DFT results

an isolated Ar⁰–Ti⁰ atom pair (lowest-energy spin-unrestricted solution found) was studied in scalar-relativistic r²SCAN, where its ⟨S²⟩(R = 3 Å) equals 6.00. an isolated Ag⁰–In⁰ atom pair (lowest-energy spin-unrestricted solution found) was studied in scalar-relativistic r²SCAN, where its ⟨S²⟩(R = 0.35 Å) equals 6.03, its ⟨S²⟩(R = 0.4 Å) equals 2.01, its ⟨S²⟩(R = 0.45 Å) equals 0.00, its ⟨S²⟩(R = 0.5 Å) equals 12.01, its ⟨S²⟩(R = 0.6 Å) equals 1.02 and its ⟨S²⟩(R = 0.7 Å) equals 2.01. Within scalar-relativistic r²SCAN, an isolated Tc⁰–Cs⁰ atom pair (lowest-energy spin-unrestricted solution found) is found to have a ⟨S²⟩(R = 2.4 Å) of 6.03 and a ⟨S²⟩(R = 2.6 Å) of 6.05. Within scalar-relativistic r²SCAN, an isolated Co⁰–Rh⁰ atom pair (lowest-energy spin-unrestricted solution found) is found to have a ⟨S²⟩(R = 0.3 Å) of 2.00, a ⟨S²⟩(R = 0.35 Å) of 2.01, a ⟨S²⟩(R = 0.4 Å) of 2.01, a ⟨S²⟩(R = 0.45 Å) of 2.01, a ⟨S²⟩(R = 0.5 Å) of 2.01 and a ⟨S²⟩(R = 0.6 Å) of 2.05. Within scalar-relativistic r²SCAN, an isolated pair of neutral Co and Re atoms (lowest electronic state found, spin-unrestricted) is found to have a ⟨S²⟩(R = 0.7 Å) of 6.03, a ⟨S²⟩(R = 0.8 Å) of 6.02, a ⟨S²⟩(R = 0.9 Å) of 6.04, a ⟨S²⟩(R = 1 Å) of 6.08, a ⟨S²⟩(R = 1.1 Å) of 6.10 and a ⟨S²⟩(R = 1.2 Å) of 2.01. an isolated Te⁰–Ir⁰ atom pair (lowest-energy spin-unrestricted solution found) was studied in scalar-relativistic r²SCAN, where its ⟨S²⟩(R = 0.9 Å) equals 0.75, its ⟨S²⟩(R = 1 Å) equals 0.75, its ⟨S²⟩(R = 1.1 Å) equals 0.76, its ⟨S²⟩(R = 1.2 Å) equals 0.76, its ⟨S²⟩(R = 1.3 Å) equals 3.76 and its ⟨S²⟩(R = 1.4 Å) equals 0.76. Within scalar-relativistic r²SCAN, an isolated Rh⁰–I⁰ atom pair (lowest-energy spin-unrestricted solution found) is found to have a ⟨S²⟩(R = 1.4 Å) of 2.01, a ⟨S²⟩(R = 1.5 Å) of 2.01, a ⟨S²⟩(R = 1.6 Å) of 2.01, a ⟨S²⟩(R = 1.8 Å) of 2.01, a ⟨S²⟩(R = 2 Å) of 2.01 and a ⟨S²⟩(R = 2.2 Å) of 2.01. Within scalar-relativistic r²SCAN, an isolated P⁰–Co⁰ atom pair (lowest-energy spin-unrestricted solution found) is found to have a ⟨S²⟩(R = 1.1 Å) of 2.01, a ⟨S²⟩(R = 1.2 Å) of 2.01, a ⟨S²⟩(R = 1.3 Å) of 0.00, a ⟨S²⟩(R = 1.4 Å) of 0.00, a ⟨S²⟩(R = 1.5 Å) of 0.00 and a ⟨S²⟩(R = 1.6 Å) of 2.10. an isolated pair of neutral P and I atoms (lowest electronic state found, spin-unrestricted) was studied in scalar-relativistic r²SCAN, where its ⟨S²⟩(R = 0.25 Å) equals 0.10, its ⟨S²⟩(R = 0.3 Å) equals 2.00, its ⟨S²⟩(R = 0.35 Å) equals 2.00, its ⟨S²⟩(R = 0.4 Å) equals 0.01, its ⟨S²⟩(R = 0.45 Å) equals 2.01 and its ⟨S²⟩(R = 0.5 Å) equals 6.01. an isolated pair of neutral Si and Te atoms (lowest electronic state found, spin-unrestricted) was studied in scalar-relativistic r²SCAN, where its ⟨S²⟩(R = 0.6 Å) equals 0.00, its ⟨S²⟩(R = 0.7 Å) equals 0.00, its ⟨S²⟩(R = 0.8 Å) equals 0.00, its ⟨S²⟩(R = 0.9 Å) equals 0.00, its ⟨S²⟩(R = 1 Å) equals 0.00 and its ⟨S²⟩(R = 1.1 Å) equals 0.00. an isolated Ar⁰–Fe⁰ atom pair (lowest-energy spin-unrestricted solution found) was studied in scalar-relativistic r²SCAN, where its ⟨S²⟩(R = 1.8 Å) equals 6.02, its ⟨S²⟩(R = 2 Å) equals 6.02, its ⟨S²⟩(R = 2.2 Å) equals 6.02, its ⟨S²⟩(R = 2.4 Å) equals 6.02, its ⟨S²⟩(R = 2.6 Å) equals 6.02 and its ⟨S²⟩(R = 2.8 Å) equals 6.02. Within scalar-relativistic r²SCAN, an isolated Be⁰–N⁰ atom pair (lowest-energy spin-unrestricted solution found) is found to have a ⟨S²⟩(R = 0.05 Å) of 0.75, a ⟨S²⟩(R = 0.07 Å) of 0.75, a ⟨S²⟩(R = 0.1 Å) of 0.75, a ⟨S²⟩(R = 0.125 Å) of 0.75, a ⟨S²⟩(R = 0.15 Å) of 0.75 and a ⟨S²⟩(R = 0.2 Å) of 0.75. an isolated F⁰–Mg⁰ atom pair (lowest-energy spin-unrestricted solution found) was studied in scalar-relativistic r²SCAN, where its ⟨S²⟩(R = 1.5 Å) equals 0.75. an isolated Sb⁰–Lu⁰ atom pair (lowest-energy spin-unrestricted solution found) was studied in scalar-relativistic r²SCAN, where its ⟨S²⟩(R = 1.5 Å) equals 0.00, its ⟨S²⟩(R = 1.6 Å) equals 0.00, its ⟨S²⟩(R = 1.8 Å) equals 0.00, its ⟨S²⟩(R = 2 Å) equals 0.00, its ⟨S²⟩(R = 2.2 Å) equals 0.00 and its ⟨S²⟩(R = 2.4 Å) equals 0.00. an isolated pair of neutral Zn and Cd atoms (lowest electronic state found, spin-unrestricted) was studied in scalar-relativistic r²SCAN, where its ⟨S²⟩(R = 0.8 Å) equals 2.01, its ⟨S²⟩(R = 0.9 Å) equals 2.02, its ⟨S²⟩(R = 1 Å) equals 2.01, its ⟨S²⟩(R = 1.1 Å) equals 2.07, its ⟨S²⟩(R = 1.2 Å) equals 2.01 and its ⟨S²⟩(R = 1.3 Å) equals 2.01. an isolated V⁰–Os⁰ atom pair (lowest-energy spin-unrestricted solution found) was studied in scalar-relativistic r²SCAN, where its ⟨S²⟩(R = 0.7 Å) equals 0.79, its ⟨S²⟩(R = 0.8 Å) equals 0.77, its ⟨S²⟩(R = 0.9 Å) equals 0.77, its ⟨S²⟩(R = 1 Å) equals 0.77, its ⟨S²⟩(R = 1.1 Å) equals 0.77 and its ⟨S²⟩(R = 1.2 Å) equals 0.78.